Compound  Space group  System  Theory  Remark  Result
CoSi₂ (cobalt disilicide)  Fm3̄m  unsupported 1.23-nm-thick nanosheet with (111) faces, made, 12 atomic layers, Si termination top and bottom, bulk-truncated d12(Si–Co) = 0.77 Å, ordered N adatoms (8.2 nm⁻²) on the top face only, 300 K, I ∥ [101̄]  RPBE on rescaled r2SCAN geometries  not checked against measurements  width-normalized ballistic conductance 10.7 G₀/nm; ballistic conductance per unit cross-sectional area 0.670 ×10¹⁵ S/m²; area-normalized ballistic conductance relative to bulk 0.855; electrical conductivity normalized to the bulk value for the same constant relaxation time 0.552; ballistic conductance normalized to the clean-film value in the same crystallographic direction 0.802
Al₃Sc (scandium trialuminide)  Pm3̄m  unsupported 0.71-nm-thick nanosheet with (111) faces, made, thickness: 3 atomic layers, top-side adsorbate: ordered H at 3.5 atoms/nm², temperature: 300 K, transport direction: [12̄1]  r2SCAN  not checked against measurements  width-normalized ballistic conductance 3.26 G₀/nm; ballistic conductance per unit cross-sectional area 0.357 ×10¹⁵ S/m²; area-normalized ballistic conductance relative to bulk 0.635; electrical conductivity normalized to the bulk value for the same constant relaxation time 0.346
MoP  P-6m2  free-standing 1.11 nm thick (0001) film, 7 atomic layers, both faces Mo-terminated, with 5.5 H atoms/nm² adsorbed in an ordered layer on the top face, 300 K, current along [1-100]  PBEsol on rescaled r2SCAN geometries  not checked against measurements  G_ball/W (ΔEF = -0.2 eV) 10.0 G₀/nm; G_ball/W (ΔEF = -0.1 eV) 10.3 G₀/nm; G_ball/W (ΔEF = +0.1 eV) 9.21 G₀/nm; G_ball/W (ΔEF = +0.2 eV) 8.39 G₀/nm
MoSi₂ (molybdenum disilicide)  I4/mmm  unsupported 2.96-nm-thick nanosheet with (101) faces, made, 30-atomic-layer slab, both surfaces Si-terminated, unrelaxed spacing of 0.99 Å to the subsurface Mo layer, T = 300 K, transport along [010]  RPBE on rescaled r2SCAN geometries  not checked against measurements  width-normalized ballistic conductance 9.97 G₀/nm; ballistic conductance per unit cross-sectional area 0.258 ×10¹⁵ S/m²; area-normalized ballistic conductance relative to bulk 2.32; electrical conductivity normalized to the bulk value for the same constant relaxation time 1.59
Rh (rhodium)  Fm3̄m  unsupported 1.14-nm-thick nanosheet with (100) faces, made, thickness: 6 atomic layers, top-side adsorbate: ordered O at 6.9 atoms/nm², temperature: 300 K, transport direction: [001]  RPBE on rescaled r2SCAN geometries  not checked against measurements  width-normalized ballistic conductance 21.2 G₀/nm; ballistic conductance per unit cross-sectional area 1.42 ×10¹⁵ S/m²; area-normalized ballistic conductance relative to bulk 0.609; electrical conductivity normalized to the bulk value for the same constant relaxation time 0.357; ballistic conductance normalized to the clean-film value in the same crystallographic direction 0.771
NiSi (nickel monosilicide)  Pnma  unsupported 0.67-nm-thick nanosheet with (010) faces, made, thickness: 4 atomic layers, top-side adsorbate: ordered N at 3.5 atoms/nm², temperature: 300 K, transport direction: [001]  RPBE on rescaled r2SCAN geometries  not checked against measurements  width-normalized ballistic conductance 2.79 G₀/nm; ballistic conductance per unit cross-sectional area 0.319 ×10¹⁵ S/m²; area-normalized ballistic conductance relative to bulk 0.651; electrical conductivity normalized to the bulk value for the same constant relaxation time 0.320; ballistic conductance normalized to the clean-film value in the same crystallographic direction 0.699
Mo (molybdenum)  Im3̄m  unsupported 1.73-nm-thick nanosheet with (100) faces, made, 11 atomic layers thick, [011] transport direction, T = 300 K  RPBE on rescaled r2SCAN geometries  not checked against measurements  width-normalized ballistic conductance 19.7 G₀/nm; ballistic conductance per unit cross-sectional area 0.874 ×10¹⁵ S/m²; area-normalized ballistic conductance relative to bulk 0.749; electrical conductivity normalized to the bulk value for the same constant relaxation time 0.416
Ir (iridium)  Fm3̄m  unsupported 0.68-nm-thick nanosheet with (110) faces, made, thickness: 5 atomic layers, top-side adsorbate: ordered N at 9.5 atoms/nm², temperature: 300 K, transport direction: [11̄0]  RPBE on rescaled r2SCAN geometries  not checked against measurements  G_ball/W (ΔEF = -0.2 eV) 10.8 G₀/nm; G_ball/W (ΔEF = -0.1 eV) 11.3 G₀/nm; G_ball/W (ΔEF = +0.1 eV) 12.4 G₀/nm; G_ball/W (ΔEF = +0.2 eV) 12.8 G₀/nm
Cu (copper)  Fm3̄m  unsupported 0.76-nm-thick nanosheet with (110) faces, made, thickness: 6 atomic layers, top-side adsorbate: ordered H at 5.5 atoms/nm², temperature: 300 K, transport direction: [11̄0]  PBEsol on rescaled r2SCAN geometries  not checked against measurements  width-normalized ballistic conductance 7.05 G₀/nm; ballistic conductance per unit cross-sectional area 0.722 ×10¹⁵ S/m²; area-normalized ballistic conductance relative to bulk 0.610; electrical conductivity normalized to the bulk value for the same constant relaxation time 0.460; ballistic conductance normalized to the clean-film value in the same crystallographic direction 0.537
NiAl (nickel monoaluminide)  Pm3̄m  unsupported 1.07-nm-thick nanosheet with (111) faces, made, 13 atomic planes, Al termination on each side, ordered Cl adsorption on the top surface at 7.1 atoms nm⁻², [101̄] transport at 300 K  PBEsol on rescaled r2SCAN geometries  not checked against measurements  G_ball/W (ΔEF = -0.2 eV) 10.8 G₀/nm; G_ball/W (ΔEF = -0.1 eV) 9.27 G₀/nm; G_ball/W (ΔEF = +0.1 eV) 10.2 G₀/nm; G_ball/W (ΔEF = +0.2 eV) 9.82 G₀/nm
CoAl (cobalt aluminide)  Pm3̄m  unsupported 1.27-nm-thick nanosheet with (100) faces, made, 9-atomic-layer slab, Al termination on both surfaces, 300 K, current ∥ [011]  r2SCAN on rescaled PBEsol geometries  not checked against measurements  G_ball/W (ΔEF = -0.2 eV) 9.75 G₀/nm; G_ball/W (ΔEF = -0.1 eV) 9.78 G₀/nm; G_ball/W (ΔEF = +0.1 eV) 9.26 G₀/nm; G_ball/W (ΔEF = +0.2 eV) 10.7 G₀/nm
NbAs  I41md  free-standing 0.69 nm thick (100) film, 4 atomic layers, with 2.4 H atoms/nm² adsorbed in an ordered layer on the top face, 300 K, current along [001]  PBEsol on rescaled r2SCAN geometries  not checked against measurements; a slightly lower magnetic state may exist  width-normalized ballistic conductance 2.41 G₀/nm; ballistic conductance per unit cross-sectional area 0.271 ×10¹⁵ S/m²; area-normalized ballistic conductance relative to bulk 12.2; electrical conductivity normalized to the bulk value for the same constant relaxation time 12.0
Ru (ruthenium)  P6₃/mmc  unsupported 0.64-nm-thick nanosheet with (0001) faces, made, thickness: 3 atomic layers, top-side adsorbate: ordered F at 7.9 atoms/nm², temperature: 300 K, transport direction: [112̄0]  RPBE on rescaled r2SCAN geometries  not checked against measurements  G_ball/W (ΔEF = -0.2 eV) 11.5 G₀/nm; G_ball/W (ΔEF = -0.1 eV) 11.7 G₀/nm; G_ball/W (ΔEF = +0.1 eV) 11.8 G₀/nm; G_ball/W (ΔEF = +0.2 eV) 11.8 G₀/nm
Ta (tantalum)  Im3̄m  unsupported 0.7-nm-thick nanosheet with (110) faces, made, 3 atomic layers thick, [11̄1̄] transport direction, T = 300 K  RPBE on rescaled r2SCAN geometries  not checked against measurements  G_ball/W (ΔEF = -0.2 eV) 13.0 G₀/nm; G_ball/W (ΔEF = -0.1 eV) 12.6 G₀/nm; G_ball/W (ΔEF = +0.1 eV) 13.5 G₀/nm; G_ball/W (ΔEF = +0.2 eV) 13.3 G₀/nm
Pt (platinum)  Fm3̄m  unsupported 1.18-nm-thick nanosheet with (100) faces, made, 6 atomic layers thick, [011] transport direction, T = 300 K  PBEsol  not checked against measurements  width-normalized ballistic conductance 24.4 G₀/nm; ballistic conductance per unit cross-sectional area 1.61 ×10¹⁵ S/m²; area-normalized ballistic conductance relative to bulk 0.753; electrical conductivity normalized to the bulk value for the same constant relaxation time 0.521
RuAl (ruthenium aluminide)  Pm3̄m  unsupported 1.05-nm-thick nanosheet with (110) faces, made, thickness: 5 atomic layers, top-side adsorbate: ordered N at 7.9 atoms/nm², temperature: 300 K, transport direction: [001]  r2SCAN  not checked against measurements; magnetic here, unlike the bulk, perhaps spuriously; functionals differ widely on its moments  G_ball/W (ΔEF = -0.2 eV) 12.4 G₀/nm; G_ball/W (ΔEF = -0.1 eV) 12.9 G₀/nm; G_ball/W (ΔEF = +0.1 eV) 11.1 G₀/nm; G_ball/W (ΔEF = +0.2 eV) 9.47 G₀/nm
Nb  Im-3m  free-standing 1.88 nm thick (110) film, 8 atomic layers, 300 K, current along [1-1-1]  PBEsol + non-self-consistent spin-orbit coupling on rescaled r2SCAN geometries  not checked against measurements  G_ball/W (ΔEF = -0.2 eV) 36.9 G₀/nm; G_ball/W (ΔEF = -0.1 eV) 35.2 G₀/nm; G_ball/W (ΔEF = +0.1 eV) 33.1 G₀/nm; G_ball/W (ΔEF = +0.2 eV) 31.3 G₀/nm
TiN (titanium nitride)  Fm3̄m  unsupported 0.61-nm-thick nanosheet with (111) faces, made, 5-atomic-layer slab, Ti termination on both surfaces, 300 K, current ∥ [12̄1]  PBEsol on rescaled r2SCAN geometries  not checked against measurements  width-normalized ballistic conductance 5.69 G₀/nm; ballistic conductance per unit cross-sectional area 0.726 ×10¹⁵ S/m²; area-normalized ballistic conductance relative to bulk 0.560; electrical conductivity normalized to the bulk value for the same constant relaxation time 0.219; G↑/(G↑ + G↓) in the ballistic limit (↑ = majority spin) 29 %
RhSi (rhodium silicide)  P2₁3  unsupported 0.54-nm-thick nanosheet with (111) faces, made, thickness: 8 atomic layers, surfaces: nonequivalent, top termination: Rh, cut 0.81 Å above the next Si layer, temperature: 300 K, current direction: [101̄]  r2SCAN  not checked against measurements  width-normalized ballistic conductance 2.55 G₀/nm; ballistic conductance per unit cross-sectional area 0.365 ×10¹⁵ S/m²; area-normalized ballistic conductance relative to bulk 3.72; electrical conductivity normalized to the bulk value for the same constant relaxation time 2.36
Ag (silver)  Fm3̄m  unsupported 1.16-nm-thick nanosheet with (110) faces, made, 8 atomic layers thick, [11̄0] transport direction, T = 300 K  PBEsol on rescaled r2SCAN geometries  not checked against measurements  G_ball/W (ΔEF = -0.2 eV) 13.6 G₀/nm; G_ball/W (ΔEF = -0.1 eV) 14.3 G₀/nm; G_ball/W (ΔEF = +0.1 eV) 14.3 G₀/nm; G_ball/W (ΔEF = +0.2 eV) 14.0 G₀/nm
IrAl  Pm3̄m  unsupported 0.64-nm-thick nanosheet with (110) faces, made, thickness: 3 atomic layers, top-side adsorbate: ordered N at 7.9 atoms/nm², temperature: 300 K, transport direction: [11̄0]  PBEsol + non-self-consistent spin-orbit coupling on rescaled r2SCAN geometries  not checked against measurements  width-normalized ballistic conductance 5.18 G₀/nm; ballistic conductance per unit cross-sectional area 0.633 ×10¹⁵ S/m²; area-normalized ballistic conductance relative to bulk 2.06; electrical conductivity normalized to the bulk value for the same constant relaxation time 1.15; ballistic conductance normalized to the clean-film value in the same crystallographic direction 1.01
RhAl (rhodium aluminide)  Pm3̄m  unsupported 0.63-nm-thick nanosheet with (110) faces, made, thickness: 3 atomic layers, top-side adsorbate: ordered Cl at 8 atoms/nm², temperature: 300 K, transport direction: [001]  PBEsol on rescaled r2SCAN geometries  not checked against measurements; the adsorbed atoms are so close that they probably repel and overlap  G_ball/W (ΔEF = -0.2 eV) 5.39 G₀/nm; G_ball/W (ΔEF = -0.1 eV) 5.70 G₀/nm; G_ball/W (ΔEF = +0.1 eV) 6.18 G₀/nm; G_ball/W (ΔEF = +0.2 eV) 5.84 G₀/nm
TiSi₂ (titanium disilicide)  Fddd  unsupported 0.64-nm-thick nanosheet with (001) faces, made, axes a, b, c in increasing length, film of 3 atomic layers with an ordered O adsorbate layer of 5.1 atoms per nm² on top, conduction along [11̄0] at 300 K  RPBE on rescaled r2SCAN geometries  not checked against measurements  G_ball/W (ΔEF = -0.2 eV) 2.07 G₀/nm; G_ball/W (ΔEF = -0.1 eV) 1.83 G₀/nm; G_ball/W (ΔEF = +0.1 eV) 3.29 G₀/nm; G_ball/W (ΔEF = +0.2 eV) 3.95 G₀/nm
TaN (tantalum nitride)  P6̄m2  unsupported 1.17-nm-thick nanosheet with (112̄0) faces, made, 8 atomic layers thick, [0001] transport direction, T = 300 K  RPBE on rescaled r2SCAN geometries  not checked against measurements; functionals differ widely on its moments  width-normalized ballistic conductance 5.94 G₀/nm; ballistic conductance per unit cross-sectional area 0.388 ×10¹⁵ S/m²; area-normalized ballistic conductance relative to bulk 13.9; electrical conductivity normalized to the bulk value for the same constant relaxation time 13.1; G↑/(G↑ + G↓) in the ballistic limit (↑ = majority spin) 58 %